{"formula": "monoclinic hafnium dioxide", "sg": "No. 14", "case": "substitutional F on the O site next to substitutional Mg on the Hf site (F(O)–Mg(Hf))", "xc": "hybrid DFT (HSE06)", "remark": "shallow levels aren't counted", "most negative thermodynamically stable charge state [e]": -1}
{"formula": "α-quartz SiO2", "sg": "P3221", "case": "B on Si's site next to interstitial Cu", "xc": "hybrid DFT (HSE06)", "remark": "the host may rearrange around B_Si–Cu_i(-2); shallow levels aren't counted", "most negative thermodynamically stable charge state [e]": -2}
{"formula": "ordered Hf₀.₅Zr₀.₅O₂", "sg": "No. 7", "case": "substitutional F on the O site next to substitutional W on the Hf site (F(O)–W(Hf)), alloy in an ordered configuration", "xc": "hybrid DFT (HSE06)", "remark": "some electrons of F_O–W_Hf(-5) may be the host's own; F_O–W_Hf(-5) may not be converged; shallow levels aren't counted", "most negative thermodynamically stable charge state [e]": -5}